Within WC, the (001) surface of K2MgGeSe4 [I-42m] (10.0 Å film) is found to have an ionization potential (IP) of 4.9 eV.
Within MACE-MPA-0+D3(BJ) (machine-learned potential), ScTaO4 [P2/m] is found to have a VRH shear modulus G of 52.43 GPa, an E_Hill of 130.2 GPa and a νH of 0.242.
Within TPSSh, ZnHg2BiI3 [Pm] (remark: doubtful: it includes the strain energy of another functional's geometry) is found to have an enthalpy of mixing ΔH_mix from the Pm end members Hg3BiI3 and Zn3BiI3 of 5.931 meV atom⁻¹.
a (1 0 0)-oriented V3Ru4Ni surface [I4/mmm] (thickness t = 8.4 Å) was studied in SevenNet-l3i5 (machine-learned potential), where its E_surf equals 1.9 J m⁻².
a (0 1 0)-oriented Sr2GeNAs surface [P2_1/m] (thickness t = 5.9 Å) was studied in DFT-HSE06, where its EA equals 2.3 eV.
The (010) surface of Sc4HfN5 [Immm] (8.9 Å film) was studied in GAM, where its calculated bandgap equals 0.0 eV.
MnCr2O8 [P-3] was studied in DFT-r2SCAN, where its calculated bandgap equals 1.8 eV.
A Co dopant on a Ta site in ferroelectric LiTaO3 [R3c] (1 out of 8) was studied in B1WC, where its total magnetic moment per cell equals 2 Bohr magnetons and its largest atomic spin magnetic moment equals 1.268 Bohr magnetons.
Within HISS+SOC, a 2D sheet of CdSbI [P2_1/m] (1L) is found to have a calculated lowest direct bandgap of 1.190 eV.
A neutral vacant Cu site (site 2 of 2) in Ti2RhPtCu2Al2 [P-4m2] (32-atom host supercell) was studied in DFT-HSE06, where its near-Fermi-level density of states (DOS, window half-width ≈ 0.4 eV) equals 0.486 states/eV per atom.
Within DD-r2SCANH, a neutral Ti-on-Ta antisite defect (8-fold site) in MgTiTa2O8 [C2] (24-atom host supercell) is found to have a calculated largest eigenvalue gap in the neighborhood of the Fermi level of 3.598 eV, a calculated E_LUMO − E_HOMO of 0.000 eV, a total magnetic moment per cell of 1 Bohr magnetons and a largest atomic spin magnetic moment of 0.157 Bohr magnetons.
Within GW (G0W0@HSE06), Sb2Te2O7 [C2/m] is found to have a calculated bandgap of 4.3 eV.
Within PET-OMat-S (machine-learned potential), Ni3Cu4 [R3m] is found to have an elastic constant C44 of 55.61 GPa and a νH of 0.319.
a (11-20)-oriented Ti3NbC2N2 surface [R3m] (thickness t = 7.6 Å) was studied in vdW-DF3-opt1 (remark: doubtful: it includes the strain energy of another functional's geometry), where its E_surf equals 3.3 J m⁻².
Within HSE12s, a N dopant on an O site (3-fold site) in TbC3O6H3 [R3m] (N doping level: 16.7%) is found to have a total magnetic moment per cell of 7 Bohr magnetons and a largest atomic spin magnetic moment of 5.948 Bohr magnetons.
The (11-20) surface of Co2PtTe6 [P-31m] (6.7 Å film) was studied in EV93 (remark: doubtful), where its near-Fermi-level density of states (DOS, window half-width ≈ 0.2 eV) equals 0.880 states/eV per atom.
The (10-10) surface of LaY2ScIn4 [R-3m] (7.6 Å film) was studied in DFT-HSE06, where its electron work function equals 3.2 eV.
A Cd dopant on a Ga site in Sr2Ni9Ga [Cmmm] (1 out of 4) was studied in DFT-r2SCAN, where its near-Fermi-level density of states (DOS, window half-width ≈ 0.4 eV) equals 0.988 states/eV per atom, its spin polarization near the Fermi level equals -54.38 %, its total magnetic moment per cell equals 12.84 Bohr magnetons and its largest atomic spin magnetic moment equals 0.626 Bohr magnetons.
Within DFT (LDA), a sheet of NbCr2Se6 is found to have an electron work function of 5.5 eV.
Nb2Ru [P-3m1] was studied in MS1 (remark: doubtful: it includes the strain energy of another functional's geometry), where its E_form equals -0.3 eV/atom.
Within rVV10, a Ge dopant on an O site in AgNCO [P2_1/m] (1 out of 8) is found to have a total magnetic moment per cell of 2 Bohr magnetons.
Within DFT-PBEsol, K4RhO5 [I4] is found to have a largest atomic spin magnetic moment of 1.178 Bohr magnetons.
Within DFT-r2SCAN, a Ga dopant on an In site (next to 4 N) in In3AlN3P [P3m1] (1 out of 12) is found to have a substitution energy E_sub of -0.7 eV.
A Mg dopant on a Mn site in Mn4Ir7Ge6 [Im-3m] (1 out of 8) was studied in DFT-PBEsol (remark: not the ground state), where its substitution energy E_sub equals -1.2 eV.